DFT results

| Crystal | Symmetry | Functional | Electronic density of states near the Fermi level (within about 0.2 eV) [states/eV per atom] |
|---|---|---|---|
| SnCd3S3Te | Amm2, orthorhombic | WC | 0.141 |